Relaxed structures from a DFT study of interstitial Mn in Ga3AlP4 (P-43m)

They can include metastable forms and reference structures, such as a clean host or a free molecule. Learned potentials proposed many of the starting structures, and made any amorphous part.

A periodic cell (Al6Ga18MnP24, atomic moments summing to 3.2 μB), relaxed in r2SCAN:
49
Lattice="-5.4595 -5.4595 5.4595 -5.4595 5.4595 5.4595 -5.4595 0 -10.9189" pbc="T T T"
Ga -8.204 -0.053 -8.142
P -6.831 1.328 -6.808
P -9.541 4.063 -6.814
Ga -8.214 -2.778 -5.451
Ga -8.174 2.708 -5.451
Al -5.471 -0.035 -5.444
Al -10.868 0.064 -5.391
Al -10.916 5.405 -5.436
P -9.56 -4.143 -4.081
P -6.847 -1.397 -4.09
P -4.106 1.32 -4.082
P -12.301 4.062 -4.068
P -9.522 1.377 -4.041
Ga -10.923 -2.779 -2.727
Ga -5.495 -2.75 -2.711
Ga -13.623 -0.051 -2.727
Ga -2.753 -0.057 -2.73
Ga -8.189 -0.044 -2.703
Ga -10.934 2.712 -2.702
Ga -5.457 2.68 -2.715
P -9.564 -1.403 -1.353
P -4.122 -1.4 -1.35
P -12.288 1.33 -1.357
P -9.562 4.072 -1.351
P -6.831 1.324 -1.348
Ga -8.203 -2.783 0.013
Al -10.934 -0.043 0
Al -5.486 -0.044 0.018
Ga -8.183 2.711 -0.008
P -9.597 1.378 1.34
P -12.275 -1.397 1.383
P -6.846 -1.406 1.377
P -4.133 1.292 1.42
P -6.826 4.062 1.364
Ga -5.427 -2.888 2.681
Ga -13.653 -0.039 2.737
Ga -8.255 0.075 2.679
Ga -5.468 2.718 2.749
P -6.835 -4.196 4.108
P -9.55 -1.406 4.101
Mn -6.856 -1.417 4.071
P -4.141 -1.402 4.128
P -12.293 1.323 4.101
P -6.813 1.355 4.121
Al -10.925 -0.044 5.448
Ga -8.252 -2.884 5.524
Ga -8.193 2.713 5.463
P -6.809 -1.407 6.8
P -9.525 1.292 6.802

A periodic cell (Al6Ga18MnP24, atomic moments summing to 2.8 μB), relaxed in r2SCAN with forces of up to 0.14 eV/Å left:
49
Lattice="-5.4595 -5.4595 5.4595 -5.4595 5.4595 5.4595 -5.4595 0 -10.9189" pbc="T T T"
P -6.76 -1.315 -9.553
Ga -8.157 0.036 -8.21
P -9.504 -1.306 -6.802
P -6.797 1.408 -6.845
Al -10.867 -5.418 -5.468
Ga -8.156 -2.685 -5.466
Al -10.886 0.043 -5.453
Al -5.438 0.04 -5.484
Ga -8.162 2.76 -5.469
P -9.502 -4.057 -4.104
P -12.248 -1.341 -4.113
P -6.805 -1.316 -4.124
P -9.526 1.411 -4.099
Ga -10.893 -2.707 -2.765
Ga -5.424 -2.669 -2.795
Ga -8.164 0.037 -2.754
Ga -2.659 0.072 -2.771
Ga -13.562 0.017 -2.696
Ga -10.864 2.782 -2.73
P -4.076 -1.276 -1.462
P -6.76 -4.023 -1.363
P -14.975 -1.333 -1.37
P -9.555 -1.317 -1.417
P -12.235 1.427 -1.365
P -6.817 1.433 -1.416
P -9.512 4.149 -1.367
Ga -8.218 -2.672 -0.044
Al -10.887 0.038 -0.02
Al -5.465 0.116 -0.049
Ga -8.169 2.76 -0.015
Mn -4.976 -2.309 0.48
P -9.525 -4.063 1.325
P -12.251 -1.323 1.339
P -6.901 -1.283 1.309
P -9.531 1.395 1.341
P -6.802 4.112 1.339
P -4.065 1.411 1.35
Ga -10.886 -2.699 2.683
Ga -13.596 0.04 2.726
Ga -8.172 0.068 2.746
Ga -5.417 2.779 2.708
Ga -5.416 -2.693 2.825
P -6.798 -4.053 4.107
P -9.533 -1.344 4.056
P -6.766 1.404 4.076
Al -10.888 -0.014 5.438
Ga -8.176 -2.679 5.451
Ga -8.068 2.759 5.455
P -9.503 1.246 6.832

A periodic cell (Al12Ga36MnP48, charge +2, atomic moments summing to 4.4 μB), relaxed in r2SCAN:
97
Lattice="5.4595 10.9189 5.4595 5.4595 5.4595 -10.9189 -5.4595 10.9189 -5.4595" pbc="T T T"
P 1.342 15.038 -12.265
Al -0.043 16.426 -10.871
Ga 2.722 19.123 -10.914
Ga 2.73 13.651 -10.792
P 4.08 9.558 -9.553
P -1.365 15.003 -9.552
P 1.372 17.75 -9.551
P 1.346 12.267 -9.533
P 4.111 15.032 -9.527
P 4.09 20.476 -9.542
Ga 5.454 8.206 -8.183
Ga 2.736 10.918 -8.17
Ga 5.467 13.641 -8.171
Ga -0.002 13.655 -8.173
Ga 2.722 16.387 -8.171
Ga 5.45 19.092 -8.193
Ga 2.708 21.834 -8.192
Ga 5.328 24.571 -8.19
P 4.094 6.828 -6.835
P 1.366 9.544 -6.824
P 6.823 9.56 -6.826
P -1.376 12.287 -6.824
P 4.097 12.283 -6.819
P 1.364 15.014 -6.821
P 6.823 15.018 -6.824
P 4.093 17.745 -6.819
P 1.359 20.472 -6.826
P 6.807 20.452 -6.81
P 4.071 23.187 -6.806
Ga 2.745 8.196 -5.46
Al 5.459 10.918 -5.457
Al 0.047 10.967 -5.501
Ga 2.732 13.65 -5.462
Ga 8.17 13.64 -5.466
Ga -2.724 13.666 -5.463
Al 0.002 16.377 -5.459
Al 5.455 16.374 -5.461
Ga 2.725 19.109 -5.465
Ga 8.193 19.093 -5.453
Al 5.454 21.832 -5.456
P 1.385 6.808 -4.113
P -1.347 9.578 -4.117
P 4.097 9.555 -4.095
P -4.118 12.311 -4.118
P 1.367 12.291 -4.087
P 6.816 12.286 -4.096
P -1.366 15.019 -4.095
P 4.093 15.013 -4.1
P 9.524 15.035 -4.114
P 1.364 17.745 -4.102
P 6.817 17.744 -4.1
P 4.09 20.474 -4.099
Ga 2.726 16.374 -2.75
Ga 2.747 5.458 -2.723
Mn -2.732 8.199 -2.732
Ga 0.126 8.193 -2.729
Ga 5.456 8.19 -2.726
Ga 2.747 10.927 -2.736
Ga -2.731 11.052 -2.73
Ga 5.454 13.65 -2.734
Ga 0.005 13.664 -2.736
Ga -2.729 16.375 -2.729
Ga 8.171 16.388 -2.724
Ga -0.007 19.099 -2.748
Ga 5.464 19.115 -2.745
Ga 2.734 21.847 -2.747
P 1.366 4.098 -1.379
P 4.1 6.824 -1.363
P 4.1 12.285 -1.366
P 1.377 15.017 -1.369
P 6.82 15.014 -1.369
P 4.112 17.728 -1.388
P -1.369 17.752 -1.368
P 1.344 20.494 -1.394
P -1.344 6.806 -1.344
P 1.391 9.573 -1.348
P -1.344 12.308 -1.344
Ga 2.727 19.11 -0.13
Al 0.046 5.418 0.047
Ga 2.747 8.181 0.008
Al 0.007 10.919 0.008
Al 5.457 10.915 -0.003
Ga 2.725 13.632 -0.009
Ga 8.173 13.655 0.006
Al -0.047 16.333 -0.046
Al 5.462 16.372 -0.004
P 4.108 14.992 1.348
P 1.339 17.729 1.341
P 1.368 6.832 1.368
P 4.094 9.558 1.364
P 1.365 12.283 1.365
P 6.818 12.284 1.359
Ga 2.729 10.914 2.73
Ga 5.465 13.634 2.734
Ga 2.727 16.26 2.728
P 4.092 12.284 4.092
Al 5.451 10.921 5.452

A periodic cell (Al6Ga18MnP24, charge +2, net moment 5 μB), relaxed in HSE06:
49
Lattice="-5.4595 -5.4595 5.4595 -5.4595 5.4595 5.4595 -5.4595 0 -10.9189" pbc="T T T"
P -6.82 1.324 -6.851
Ga -8.2 -2.632 -5.475
Al -5.462 -0.009 -5.459
Ga -8.199 2.611 -5.475
P -9.602 -4.084 -4.082
P -6.813 -1.369 -4.095
P -9.574 1.323 -4.095
P -4.095 1.353 -4.12
Ga -10.874 2.781 -2.804
Ga -10.983 -2.678 -2.686
Ga -8.178 -0.012 -2.739
Ga -2.757 -0.024 -2.746
Ga -5.403 2.652 -2.679
P -9.528 -1.388 -1.381
P -4.111 -1.374 -1.377
P -6.841 1.348 -1.366
P -12.255 1.376 -1.406
P -9.567 4.07 -1.351
Ga -8.177 -2.745 0.002
Mn -13.657 -0.012 -0.015
Al -10.816 -0.007 -0.007
Al -5.471 -0.02 -0.014
Al -0.123 -0.006 -0.021
Ga -8.181 2.715 0
P -6.826 -1.375 1.35
P -4.097 1.346 1.337
P -12.256 -1.404 1.374
P -1.411 -1.386 1.353
P -9.536 1.363 1.372
P -6.836 4.097 1.352
Ga -5.533 2.651 2.649
Ga -5.484 -2.742 2.712
Ga -8.181 -0.023 2.716
Ga -2.759 -0.01 2.711
Ga -10.913 2.719 2.718
Ga -13.648 -0.008 2.825
P -6.863 -4.097 4.058
P -9.559 -1.362 4.079
P -4.126 -1.366 4.065
P -12.266 1.368 4.095
P -6.842 1.351 4.091
P -4.142 4.056 4.057
Ga -8.216 -2.745 5.43
Al -10.928 -0.023 5.446
Al -5.476 -0.008 5.432
Ga -8.218 2.714 5.427
P -6.831 -1.388 6.782
P -9.589 1.37 6.794
Ga -8.209 -0.007 8.064

A periodic cell (Al6Ga18MnP24, charge +1, net moment 4 μB), relaxed in HSE06:
49
Lattice="-5.4595 -5.4595 5.4595 -5.4595 5.4595 5.4595 -5.4595 0 -10.9189" pbc="T T T"
P -6.812 1.323 -6.841
Ga -8.187 -2.683 -5.462
Al -5.448 -0.004 -5.453
Ga -8.189 2.604 -5.461
P -9.597 -4.074 -4.053
P -6.813 -1.36 -4.091
P -9.563 1.321 -4.08
Ga -10.863 2.772 -2.782
Ga -10.97 -2.687 -2.681
Ga -5.45 -2.721 -2.731
Ga -8.174 -0.008 -2.718
Ga -2.735 -0.004 -2.735
Ga -5.407 2.698 -2.691
P -6.803 -4.073 -1.354
P -9.541 -1.371 -1.358
P -4.094 -1.358 -1.368
P -12.235 1.387 -1.412
P -6.82 1.361 -1.362
P -9.546 4.09 -1.351
Ga -8.18 -2.728 0.011
Mn -13.643 -0.008 -0.003
Al -10.846 0.021 0.011
Al -5.456 -0.005 -0.002
Al -0.068 0.02 -0.013
Ga -8.175 2.727 0
P -9.546 -4.097 1.354
P -12.272 -1.411 1.367
P -6.819 -1.358 1.363
P -9.532 1.382 1.382
P -4.093 1.361 1.356
P -6.829 4.111 1.352
Ga -5.463 -2.721 2.726
Ga -8.178 -0.005 2.729
Ga -2.739 -0.008 2.714
Ga -5.505 2.698 2.685
Ga -13.635 0.021 2.803
P -6.838 -4.079 4.073
P -4.101 -1.36 4.088
P -9.544 -1.347 4.104
P -6.825 1.363 4.1
P -4.102 4.05 4.089
Al -5.467 -0.004 5.45
Ga -8.192 2.732 5.443
Ga -8.198 -2.733 5.453
Al -10.916 0.002 5.458
P -6.828 -1.371 6.807
P -9.569 1.387 6.808
P -6.832 4.088 6.815
Ga -8.197 0.022 8.111

A periodic cell (Al6Ga18MnP24, net moment 3 μB), relaxed in HSE06:
49
Lattice="-5.4595 -5.4595 5.4595 -5.4595 5.4595 5.4595 -5.4595 0 -10.9189" pbc="T T T"
P -6.817 1.328 -6.835
Ga -8.179 -2.641 -5.471
Al -5.454 -0.003 -5.453
Ga -8.176 2.65 -5.464
P -9.563 -4.08 -4.092
P -6.804 -1.352 -4.079
P -9.548 1.33 -4.097
Ga -10.877 2.742 -2.775
Ga -10.941 -2.722 -2.698
Ga -8.177 -0.004 -2.72
Ga -2.733 0.001 -2.734
Ga -5.414 2.698 -2.692
P -6.807 -4.081 -1.366
P -9.54 -1.376 -1.365
P -4.091 -1.356 -1.366
P -12.256 1.416 -1.39
P -6.825 1.364 -1.353
P -9.562 4.079 -1.35
Ga -8.177 -2.728 0.002
Mn -13.63 0.006 -0.008
Al -10.882 -0.008 -0.007
Al -5.456 -0.003 -0.002
Al -0.064 -0.005 -0.006
Ga -8.183 2.731 0.007
P -4.083 1.362 1.347
P -9.545 -4.096 1.35
P -12.264 -1.403 1.4
P -6.824 -1.354 1.362
P -9.549 1.365 1.361
P -6.825 4.115 1.356
Ga -5.466 -2.723 2.724
Ga -8.183 0.005 2.726
Ga -2.74 -0.009 2.72
Ga -10.904 2.732 2.726
Ga -5.491 2.699 2.684
Ga -13.64 -0.011 2.801
P -6.83 -4.085 4.083
P -9.549 -1.341 4.099
P -4.118 -1.349 4.082
P -6.827 1.37 4.1
P -4.127 4.063 4.085
Ga -8.192 -2.723 5.447
Al -10.916 0.008 5.46
Al -5.47 0.002 5.454
Ga -8.197 2.731 5.454
P -6.816 -1.38 6.813
P -9.562 1.375 6.825
P -6.836 4.082 6.827
Ga -8.181 -0.001 8.137

A periodic cell (Al6Ga18MnP24, charge -1, net moment 2 μB), relaxed in HSE06:
49
Lattice="-5.4595 -5.4595 5.4595 -5.4595 5.4595 5.4595 -5.4595 0 -10.9189" pbc="T T T"
P -6.814 1.352 -6.837
Ga -8.187 -2.696 -5.459
Al -10.907 -0.001 -5.461
Al -5.462 -0.002 -5.461
Ga -8.187 2.676 -5.463
P -9.59 -4.094 -4.059
P -6.81 -1.365 -4.093
P -9.562 1.357 -4.083
Ga -10.93 -2.693 -2.706
Ga -8.184 -0.007 -2.735
Ga -2.726 0.002 -2.739
Ga -5.441 2.685 -2.711
Ga -10.909 2.763 -2.748
P -9.537 -1.358 -1.356
P -4.091 -1.353 -1.369
P -12.247 1.358 -1.404
P -6.835 1.355 -1.352
P -9.557 4.09 -1.346
Ga -8.177 -2.727 -0.002
Mn -13.642 0.007 -0.006
Al -10.88 0 0.007
Al -5.457 -0.001 -0.001
Al -0.033 0.002 -0.006
Ga -8.183 2.735 0.01
P -9.546 -4.101 1.347
P -4.078 1.356 1.347
P -12.255 -1.381 1.394
P -6.823 -1.355 1.365
P -1.375 -1.362 1.354
P -9.543 1.372 1.373
P -6.812 4.103 1.365
Ga -5.462 -2.726 2.728
Ga -8.184 0.004 2.733
Ga -2.73 -0.009 2.727
Ga -10.91 2.733 2.728
Ga -5.473 2.685 2.707
Ga -13.642 -0.003 2.786
P -6.828 -4.09 4.083
P -9.558 -1.355 4.088
P -4.101 -1.365 4.089
P -12.263 1.375 4.099
P -6.826 1.358 4.111
P -4.118 4.084 4.06
Ga -8.189 -2.725 5.442
Al -10.916 0.001 5.456
Ga -8.196 2.733 5.455
P -6.814 -1.37 6.799
P -9.57 1.377 6.813
Ga -8.193 -0.006 8.119

A periodic cell (Al6Ga18MnP24, charge -3, net moment 2 μB), relaxed in HSE06:
49
Lattice="-5.4595 -5.4595 5.4595 -5.4595 5.4595 5.4595 -5.4595 0 -10.9189" pbc="T T T"
Ga -8.165 0.003 -8.191
P -6.816 1.382 -6.826
Ga -8.185 -2.653 -5.467
Al -10.906 0.011 -5.451
Al -5.468 0.011 -5.467
Ga -8.176 2.758 -5.46
P -9.562 -4.088 -4.09
P -12.265 -1.359 -4.11
P -6.813 -1.335 -4.081
P -4.073 1.342 -4.1
P -9.549 1.383 -4.102
Ga -10.905 2.768 -2.75
Ga -10.913 -2.689 -2.715
Ga -8.207 0.006 -2.731
Ga -2.71 -0.014 -2.736
Ga -5.44 2.645 -2.694
P -6.809 -4.083 -1.351
P -4.093 -1.375 -1.371
P -12.282 1.389 -1.401
P -9.564 4.108 -1.352
P -9.556 -1.34 -1.343
P -6.836 1.338 -1.332
Ga -8.187 -2.73 0
Mn -13.632 0.011 -0.006
Al -10.938 -0.009 0.008
Al -5.457 -0.018 -0.001
Ga -8.202 2.721 0.006
P -1.364 -1.353 1.347
P -4.078 1.337 1.335
P -6.821 -1.375 1.367
P -9.561 1.357 1.367
P -6.809 4.064 1.357
P -12.217 -1.378 1.454
Ga -5.46 -2.738 2.732
Ga -8.203 -0.01 2.729
Ga -10.914 2.72 2.724
Ga -5.463 2.651 2.702
Ga -13.636 -0.007 2.774
P -6.821 -4.1 4.086
P -9.559 -1.39 4.102
P -4.105 -1.333 4.081
P -6.838 1.342 4.098
Al -5.46 5.45 5.448
Ga -8.173 -2.74 5.451
Al -10.921 -0.007 5.456
Ga -8.189 2.725 5.454
P -9.575 1.377 6.802
Ga -8.189 0.002 8.122
P -9.603 -1.356 9.476

A periodic cell (Al6Ga18MnP24, charge -3, net moment 4 μB), relaxed in HSE06:
49
Lattice="-5.4595 -5.4595 5.4595 -5.4595 5.4595 5.4595 -5.4595 0 -10.9189" pbc="T T T"
P -6.814 1.353 -6.834
Ga -8.186 -2.677 -5.465
Al -5.458 0.003 -5.459
Ga -8.183 2.688 -5.462
P -9.586 -4.086 -4.071
P -6.811 -1.354 -4.092
P -4.077 1.347 -4.106
P -9.559 1.355 -4.089
Ga -10.893 2.769 -2.761
Ga -10.934 -2.688 -2.699
Ga -5.452 -2.721 -2.731
Ga -8.188 -0.004 -2.726
Ga -2.717 -0.017 -2.74
Ga -5.429 2.662 -2.699
P -4.093 -1.353 -1.368
P -12.25 1.372 -1.401
P -9.558 4.101 -1.354
P -6.8 -4.08 -1.349
P -9.547 -1.353 -1.347
P -6.833 1.348 -1.343
Ga -8.181 -2.724 0.003
Mn -13.64 -0.011 -0.005
Al -10.883 0.005 0.026
Al -5.46 -0.015 0
Al -0.039 0.006 -0.024
Ga -8.189 2.736 0.005
P -1.367 -1.359 1.347
P -4.082 1.348 1.339
P -12.23 -1.386 1.412
P -6.825 -1.354 1.367
P -9.544 1.374 1.379
P -6.811 4.09 1.359
Ga -5.461 -2.72 2.726
Ga -8.197 -0.014 2.735
Ga -2.726 -0.004 2.719
Ga -5.476 2.666 2.7
Ga -13.622 0.001 2.788
P -4.137 4.088 4.049
P -6.83 -4.086 4.076
P -9.561 -1.367 4.1
P -4.102 -1.352 4.086
P -6.834 1.347 4.103
Ga -8.184 -2.723 5.449
Ga -8.192 2.736 5.449
Al -10.919 -0.011 5.458
Al -5.456 0.003 5.456
P -6.813 -1.362 6.807
P -9.577 1.382 6.801
Ga -8.208 0.002 8.114

A periodic cell (Al6Ga18MnP24, charge +5, net moment 2 μB), relaxed in HSE06:
49
Lattice="-5.4595 -5.4595 5.4595 -5.4595 5.4595 5.4595 -5.4595 0 -10.9189" pbc="T T T"
P -6.811 1.325 -6.85
Ga -8.185 -2.592 -5.464
Ga -8.184 2.6 -5.462
Al -5.462 0.008 -5.439
P -9.58 -4.111 -4.09
P -6.795 -1.362 -4.071
P -9.558 1.322 -4.077
Ga -10.802 2.841 -2.85
Ga -8.144 0.006 -2.721
Ga -2.749 -0.026 -2.733
Ga -11.015 -2.622 -2.628
Ga -5.322 2.634 -2.622
P -9.482 -1.394 -1.384
P -4.103 -1.353 -1.37
P -12.263 1.355 -1.361
P -6.824 1.382 -1.365
P -6.789 -4.076 -1.347
P -9.572 4.076 -1.32
Ga -8.157 -2.736 0.024
Mn -13.648 0.004 -0.001
Al -10.743 0.004 0.004
Al -5.462 -0.01 -0.004
Al -0.173 -0.003 -0.006
Ga -8.164 2.726 0.003
P -9.538 -4.093 1.342
P -12.261 -1.366 1.367
P -6.81 -1.357 1.366
P -1.437 -1.402 1.384
P -9.505 1.389 1.397
P -4.08 1.377 1.359
P -6.83 4.126 1.358
Ga -5.588 2.628 2.61
Ga -5.48 -2.735 2.716
Ga -8.161 -0.024 2.724
Ga -2.768 0.004 2.724
Ga -10.896 2.719 2.735
Ga -13.637 0.006 2.877
P -6.863 -4.074 4.06
P -4.122 -1.364 4.07
P -9.54 -1.33 4.097
P -6.831 1.368 4.115
P -4.115 4.091 4.099
Ga -8.204 -2.732 5.446
Al -5.454 0.004 5.437
Ga -8.22 2.718 5.427
Al -10.916 -0.012 5.457
P -6.807 -1.38 6.781
P -9.59 1.385 6.804
Ga -8.193 0.016 8.031

A periodic cell (Al6Ga18MnP24, charge -2, net moment 1 μB), relaxed in HSE06:
49
Lattice="-5.4595 -5.4595 5.4595 -5.4595 5.4595 5.4595 -5.4595 0 -10.9189" pbc="T T T"
Ga -8.172 0.004 -8.194
P -6.824 1.38 -6.822
Ga -8.186 -2.671 -5.464
Al -10.909 0.011 -5.456
Al -5.465 0.01 -5.465
Ga -8.181 2.752 -5.46
P -9.56 -4.1 -4.09
P -12.264 -1.368 -4.113
P -6.816 -1.342 -4.086
P -4.075 1.344 -4.104
P -9.547 1.381 -4.101
Ga -10.915 -2.716 -2.72
Ga -8.201 0.007 -2.728
Ga -2.712 -0.013 -2.734
Ga -10.909 2.741 -2.741
Ga -5.439 2.665 -2.705
P -9.556 -1.354 -1.355
P -4.097 -1.365 -1.375
P -12.283 1.371 -1.39
P -9.564 4.095 -1.35
P -6.813 -4.082 -1.348
P -6.831 1.345 -1.343
Ga -8.187 -2.72 0.001
Mn -13.636 0.004 -0.005
Al -10.918 -0.01 0.012
Al -5.456 -0.015 -0.001
Ga -8.199 2.726 0.005
P -4.079 1.345 1.342
P -6.817 -1.365 1.371
P -9.558 1.363 1.368
P -6.815 4.079 1.358
P -12.219 -1.368 1.45
Ga -5.454 -2.732 2.732
Ga -8.201 -0.012 2.728
Ga -10.92 2.726 2.723
Ga -5.466 2.668 2.707
Ga -13.635 -0.008 2.785
P -6.819 -4.095 4.086
P -9.557 -1.375 4.101
P -4.1 -1.342 4.085
P -6.837 1.345 4.099
Ga -8.175 -2.732 5.449
Al -5.471 5.448 5.443
Al -10.92 -0.006 5.458
Ga -8.187 2.738 5.452
P -9.566 1.38 6.8
P -6.82 4.096 6.816
Ga -8.192 -0.002 8.117
P -9.605 -1.354 9.472

A periodic cell (Al6Ga18MnP24, charge +4, net moment 3 μB), relaxed in HSE06 with forces of up to 0.12 eV/Å left:
49
Lattice="-5.4595 -5.4595 5.4595 -5.4595 5.4595 5.4595 -5.4595 0 -10.9189" pbc="T T T"
P -6.83 1.317 -6.852
Ga -8.193 -2.622 -5.481
Al -5.475 -0.01 -5.453
Ga -8.196 2.587 -5.472
P -9.607 -4.099 -4.081
P -6.813 -1.373 -4.086
P -9.569 1.304 -4.092
Ga -10.831 2.798 -2.841
Ga -10.998 -2.683 -2.674
Ga -8.168 -0.024 -2.729
Ga -2.754 -0.027 -2.744
Ga -5.339 2.615 -2.643
P -6.811 -4.081 -1.362
P -9.531 -1.396 -1.39
P -4.112 -1.368 -1.387
P -12.272 1.359 -1.386
P -6.84 1.361 -1.377
P -9.583 4.07 -1.341
Ga -8.177 -2.736 0.001
Mn -13.661 0.007 -0.013
Al -10.772 -0.009 0.001
Al -5.467 -0.027 -0.018
Al -0.156 -0.02 -0.029
Ga -8.178 2.715 -0.008
P -9.548 -4.109 1.326
P -4.095 1.354 1.338
P -6.835 4.113 1.345
P -12.28 -1.379 1.363
P -6.827 -1.367 1.351
P -1.425 -1.399 1.376
P -9.528 1.381 1.379
Ga -5.578 2.617 2.6
Ga -5.493 -2.742 2.704
Ga -8.176 -0.023 2.709
Ga -2.774 -0.014 2.715
Ga -10.908 2.716 2.727
Ga -13.634 -0.018 2.85
P -6.866 -4.086 4.055
P -4.135 -1.372 4.068
P -9.554 -1.345 4.084
P -6.841 1.364 4.104
P -4.132 4.078 4.084
Ga -8.21 -2.744 5.434
Al -10.928 -0.013 5.44
Al -5.478 -0.014 5.429
Ga -8.224 2.724 5.422
P -6.826 -1.392 6.785
P -9.593 1.38 6.793
Ga -8.214 -0.009 8.026

A periodic cell (Al6Ga18MnP24, charge +5, net moment 4 μB), relaxed in HSE06 with forces of up to 0.18 eV/Å left:
49
Lattice="-5.4595 -5.4595 5.4595 -5.4595 5.4595 5.4595 -5.4595 0 -10.9189" pbc="T T T"
P -6.82 1.326 -6.837
Ga -8.184 -2.616 -5.466
Ga -8.185 2.6 -5.462
Al -5.467 -0.009 -5.442
P -9.585 -4.091 -4.078
P -6.799 -1.362 -4.075
P -9.554 1.319 -4.083
Ga -10.822 2.792 -2.827
Ga -10.994 -2.685 -2.655
Ga -8.152 -0.02 -2.722
Ga -2.746 -0.01 -2.735
Ga -5.321 2.627 -2.623
P -6.799 -4.068 -1.354
P -9.517 -1.386 -1.381
P -15.017 -1.35 -1.353
P -4.099 -1.347 -1.368
P -12.263 1.363 -1.368
P -6.841 1.382 -1.365
P -9.575 4.081 -1.332
Ga -8.151 -2.733 0.022
Mn -13.648 0.023 0.001
Al -10.761 -0.003 0.017
Al -5.454 0 -0.005
Al -0.148 -0.01 -0.021
Ga -8.166 2.726 0.014
P -9.548 -4.09 1.329
P -1.409 -1.387 1.388
P -12.283 -1.35 1.362
P -6.818 -1.347 1.36
P -9.517 1.393 1.392
P -4.068 1.375 1.357
P -6.83 4.137 1.351
Ga -5.579 2.623 2.603
Ga -5.466 -2.73 2.723
Ga -8.163 -0.004 2.722
Ga -2.762 -0.014 2.729
Ga -10.905 2.728 2.73
Ga -13.629 -0.009 2.865
P -6.856 -4.072 4.06
P -4.121 -1.361 4.077
P -9.537 -1.321 4.105
P -6.821 1.381 4.126
Ga -8.199 -2.737 5.435
Al -5.459 -0.012 5.441
Ga -8.222 2.73 5.427
Al -10.913 0.01 5.456
P -6.807 -1.38 6.797
P -9.574 1.393 6.811
Ga -8.199 -0.004 8.041

A periodic cell (Al6Ga18MnP24, charge -1, net moment 4 μB), relaxed in HSE06:
49
Lattice="-5.4595 -5.4595 5.4595 -5.4595 5.4595 5.4595 -5.4595 0 -10.9189" pbc="T T T"
P -6.815 1.329 -6.835
Ga -8.182 -2.628 -5.468
Al -5.453 -0.004 -5.461
Ga -8.179 2.663 -5.465
P -9.566 -4.062 -4.087
P -6.801 -1.342 -4.078
P -9.551 1.331 -4.094
Ga -10.876 2.762 -2.775
Ga -10.949 -2.698 -2.695
Ga -8.186 -0.009 -2.721
Ga -2.723 0.002 -2.731
Ga -5.411 2.679 -2.685
P -6.807 -4.078 -1.36
P -9.544 -1.374 -1.356
P -4.093 -1.36 -1.367
P -12.257 1.414 -1.389
P -6.826 1.356 -1.352
P -9.553 4.089 -1.353
Ga -8.177 -2.732 0.008
Mn -13.636 0.012 -0.007
Al -10.887 -0.008 -0.006
Al -5.456 0 -0.003
Al -0.044 -0.005 -0.001
Ga -8.18 2.723 0.005
P -4.086 1.355 1.347
P -9.539 -4.104 1.356
P -12.254 -1.405 1.395
P -6.82 -1.359 1.362
P -9.554 1.371 1.364
P -6.822 4.101 1.352
Ga -5.467 -2.728 2.724
Ga -8.191 0.006 2.723
Ga -2.729 -0.012 2.719
Ga -10.906 2.73 2.73
Ga -5.497 2.679 2.681
Ga -13.639 -0.006 2.784
P -6.825 -4.085 4.087
P -9.549 -1.354 4.102
P -4.117 -1.341 4.078
P -6.834 1.357 4.099
P -4.129 4.06 4.077
Ga -8.194 -2.734 5.45
Ga -8.197 2.727 5.447
Al -10.916 0.008 5.459
Al -5.465 -0.001 5.46
P -6.824 -1.37 6.812
P -9.565 1.38 6.819
P -6.832 4.085 6.816
Ga -8.189 -0.003 8.139

A periodic cell (Al6Ga18MnP24, net moment 5 μB), relaxed in HSE06:
49
Lattice="-5.4595 -5.4595 5.4595 -5.4595 5.4595 5.4595 -5.4595 0 -10.9189" pbc="T T T"
P -6.807 1.322 -6.845
Ga -8.186 -2.674 -5.463
Al -5.449 -0.005 -5.46
Ga -8.187 2.608 -5.461
P -9.597 -4.067 -4.053
P -6.81 -1.354 -4.09
P -9.564 1.319 -4.078
Ga -10.861 2.791 -2.788
Ga -10.969 -2.666 -2.677
Ga -5.446 -2.721 -2.729
Ga -8.181 -0.014 -2.718
Ga -2.726 -0.001 -2.734
Ga -5.409 2.677 -2.685
P -6.8 -4.069 -1.354
P -4.091 -1.358 -1.368
P -12.232 1.395 -1.416
P -6.824 1.354 -1.356
P -9.541 4.099 -1.356
P -9.544 -1.366 -1.347
Ga -8.179 -2.733 0.014
Mn -13.641 -0.01 -0.006
Al -10.861 0.022 0.01
Al -5.457 -0.002 -0.003
Al -0.055 0.018 -0.012
Ga -8.173 2.724 0.001
P -9.542 -4.104 1.357
P -12.267 -1.416 1.369
P -6.822 -1.358 1.363
P -9.539 1.384 1.38
P -4.09 1.353 1.351
P -6.822 4.099 1.352
Ga -5.468 -2.721 2.725
Ga -8.186 0 2.73
Ga -2.732 -0.013 2.715
Ga -5.501 2.677 2.68
Ga -13.63 0.021 2.792
P -6.834 -4.076 4.077
P -9.549 -1.359 4.103
P -4.104 -1.353 4.087
P -6.83 1.356 4.1
P -4.109 4.046 4.089
Ga -8.194 2.728 5.441
Ga -8.2 -2.736 5.453
Al -10.917 0.003 5.457
Al -5.466 -0.006 5.458
P -6.834 -1.362 6.812
P -9.575 1.392 6.808
P -6.831 4.093 6.806
Ga -8.202 0.024 8.119
